Computed values

* Pca2₁ ZrO$_{2}$ with La on 6.25% and Mo on 3.12% of the cation sites, σ = 0, Zr$_{29}$La$_{2}$MoO$_{64}$ SQS (one configuration), homogeneous P reversal through P4_2/nmc: LDA (remark: the same calculation in r2SCAN+rVV10 missed its lab check; real films switch at far lower fields) intrinsic coercive field from the path's steepest slope (forward) 13.8 MV/cm, intrinsic coercive field from the path's steepest slope (backward) 12.5 MV/cm
* polar orthorhombic (Pca21) Hf$_{0.5}$Zr$_{0.5}$O$_{2}$ with Er on 6.25% of the cation sites and compensating vacancies on 1.56% of the O sites, biaxially strained (0%) (001) film, single Hf$_{15}$Zr$_{15}$Er$_{2}$O$_{63}$ SQS, coherent polarization reversal through the tetragonal structure: r²SCAN+rVV10 (remark: this method missed its lab check; real films switch at far lower fields) intrinsic coercive field from the path's steepest slope (forward) 10.9 MV/cm, intrinsic coercive field from the path's steepest slope (backward) 8.4 MV/cm
* polar orthorhombic (Pca21) ZrO2 with Nb on 6.25% of the cation sites and N on 3.12% of the anion sites, stress-free, one quasi-random Zr30Nb2O62N2 cell, uniform polarization reversal through the tetragonal structure: PBEsol (remark: the same calculation in r2SCAN+rVV10 missed its lab check; real films switch at far lower fields) intrinsic coercive field from the path's steepest slope (forward) 9.0 MV/cm, intrinsic coercive field from the path's steepest slope (backward) 10.4 MV/cm
* polar orthorhombic (Pca21) HfO2 with Y on 6.25% of the cation sites and compensating vacancies on 1.56% of the O sites, (111) film at -2% biaxial strain, one quasi-random Hf30Y2O63 cell, uniform polarization reversal through the tetragonal structure: LDA (remark: the same calculation in r2SCAN+rVV10 missed its lab check; real films switch at far lower fields) intrinsic coercive field from the path's steepest slope (forward) 11.7 MV/cm, intrinsic coercive field from the path's steepest slope (backward) 9.9 MV/cm
* polar orthorhombic ZrO$_{2}$ with Ce substituting for 6.25% of the cations, (111) epitaxial film, biaxial strain of +1%, alloy modelled by one Zr$_{30}$Ce$_{2}$O$_{64}$ SQS, spatially uniform switching where the spacer layers turn polar and the polar layers turn into spacers: PBEsol (remark: the same calculation in r2SCAN+rVV10 missed its lab check; real films switch at far lower fields) intrinsic coercive field from the path's steepest slope (forward) 7.9 MV/cm, intrinsic coercive field from the path's steepest slope (backward) 7.8 MV/cm
* wurtzite Al$_{0.75}$Sc$_{0.25}$N co-doped with Mg (4.17% of cation sites) and Si (4.17% of cation sites), no applied stress, one quasirandom Al$_{32}$Sc$_{12}$Si$_{2}$Mg$_{2}$N$_{48}$ supercell, single-domain homogeneous reversal by way of the h-BN-type structure: LDA (remark: the same calculation in r2SCAN+rVV10 missed its lab check; real films switch at far lower fields) intrinsic coercive field from the path's steepest slope (forward) 13.0 MV/cm, intrinsic coercive field from the path's steepest slope (backward) 12.6 MV/cm
* polar orthorhombic (Pca21) ZrO$_{2}$ with Be on 3.12% of the cation sites and compensating vacancies on 1.56% of the O sites, biaxially strained (0%) (001) film, single Zr$_{31}$BeO$_{63}$ SQS, coherent polarization reversal through the tetragonal structure: r²SCAN+rVV10 (remark: this method missed its lab check; real films switch at far lower fields) intrinsic coercive field from the path's steepest slope (forward) 6.3 MV/cm, intrinsic coercive field from the path's steepest slope (backward) 15.6 MV/cm
* polar orthorhombic (Pca21) HfO2 with Mg on 6.25% of the cation sites and compensating vacancies on 3.12% of the O sites, (001) film at -2% biaxial strain, one quasi-random Hf30Mg2O62 cell, uniform polarization reversal through the tetragonal structure: r²SCAN (remark: the same calculation in r2SCAN+rVV10 missed its lab check; the tetragonal structure is distorted; real films switch at far lower fields) intrinsic coercive field from the path's steepest slope (forward) 15.0 MV/cm, intrinsic coercive field from the path's steepest slope (backward) 13.1 MV/cm
* polar orthorhombic Hf$_{0.5}$Zr$_{0.5}$O$_{2}$ (space group Pca2_1) with 12.5% of the cations replaced by Y and 6.25% of the anions replaced by F, all stresses relaxed to zero, one SQS model Hf$_{14}$Zr$_{14}$Y$_{4}$O$_{60}$F$_{4}$, homogeneous (not domain-wall) switching with polar and spacer layers swapped: PBEsol (remark: the same calculation in r2SCAN+rVV10 missed its lab check; real films switch at far lower fields) intrinsic coercive field from the path's steepest slope (forward) 11.6 MV/cm, intrinsic coercive field from the path's steepest slope (backward) 4.0 MV/cm
* polar orthorhombic (Pca21) ZrO2 with Ba on 6.25% of the cation sites and compensating vacancies on 3.12% of the O sites, (111) film at +2% biaxial strain, one quasi-random Zr30Ba2O62 cell, uniform polarization reversal with oxygen crossing the cation planes, through Pbcm: PBEsol (remark: the same calculation in r2SCAN+rVV10 missed its lab check; the polar phase is strongly distorted; real films switch at far lower fields) intrinsic coercive field from the path's steepest slope (forward) 14.4 MV/cm, intrinsic coercive field from the path's steepest slope (backward) 13.7 MV/cm
* polar orthorhombic ZrO$_{2}$ with Sn substituting for 6.25% of the cations, (111) film with ε$_{xx}$ = ε$_{yy}$ = 0% in the film plane, one Zr$_{30}$Sn$_{2}$O$_{64}$ SQS supercell, homogeneous reversal via space group Pbcm, O atoms traversing the cation planes: PBEsol (remark: the same calculation in r2SCAN+rVV10 missed its lab check; real films switch at far lower fields) intrinsic coercive field from the path's steepest slope (forward) 13.9 MV/cm, intrinsic coercive field from the path's steepest slope (backward) 14.3 MV/cm
* substoichiometric polar Pca2_1 Hf$_{0.5}$Zr$_{0.5}$O$_{2}$ with uncompensated oxygen vacancies occupying 3.12% of the O sublattice, (111) film with ε$_{xx}$ = ε$_{yy}$ = 0% in the film plane, one Hf$_{16}$Zr$_{16}$O$_{62}$ SQS supercell, homogeneous reversal via space group Pbcm, O atoms traversing the cation planes: r²SCAN+rVV10 (remark: this method missed its lab check; real films switch at far lower fields) intrinsic coercive field from the path's steepest slope (forward) 14.7 MV/cm, intrinsic coercive field from the path's steepest slope (backward) 14.7 MV/cm
* Pca2₁ ZrO$_{2}$ with Y on 6.25% and Mo on 3.12% of the cation sites, no applied stress, one quasirandom Zr$_{29}$Y$_{2}$MoO$_{64}$ supercell, single-domain homogeneous reversal, Pbcm-mediated, O crossing from one side of the cation planes to the other: r²SCAN (remark: the same calculation in r2SCAN+rVV10 missed its lab check; real films switch at far lower fields) intrinsic coercive field from the path's steepest slope (forward) 14.7 MV/cm, intrinsic coercive field from the path's steepest slope (backward) 14.6 MV/cm
* wurtzite GaN with In on 8.33% of the cation sites, (0001) film at 0% biaxial strain, one quasi-random Ga44In4N48 cell, uniform polarization reversal through the layered hexagonal structure: PBEsol (remark: the same calculation in r2SCAN+rVV10 missed its lab check; real films switch at far lower fields) intrinsic coercive field from the path's steepest slope (forward) 43.6 MV/cm, intrinsic coercive field from the path's steepest slope (backward) 43.5 MV/cm
* polar orthorhombic Hf$_{0.5}$Zr$_{0.5}$O$_{2}$ (space group Pca2_1) with 6.25% of the cations replaced by Al and 3.12% of the anions replaced by F, σ = 0, Hf$_{15}$Zr$_{15}$Al$_{2}$O$_{62}$F$_{2}$ SQS (one configuration), homogeneous P reversal through P4_2/nmc: r²SCAN+rVV10 (remark: this method missed its lab check; the tetragonal structure is distorted; real films switch at far lower fields) intrinsic coercive field from the path's steepest slope (forward) 10.9 MV/cm, intrinsic coercive field from the path's steepest slope (backward) 11.0 MV/cm
* polar orthorhombic ZrO$_{2}$ (space group Pca2_1) with 6.25% of the cations replaced by Y and 3.12% of the anions replaced by Cl, no applied stress, one quasirandom Zr$_{30}$Y$_{2}$O$_{62}$Cl$_{2}$ supercell, single-domain homogeneous reversal, Pbcm-mediated, O crossing from one side of the cation planes to the other: r²SCAN (remark: the same calculation in r2SCAN+rVV10 missed its lab check; real films switch at far lower fields) intrinsic coercive field from the path's steepest slope (forward) 12.8 MV/cm, intrinsic coercive field from the path's steepest slope (backward) 12.5 MV/cm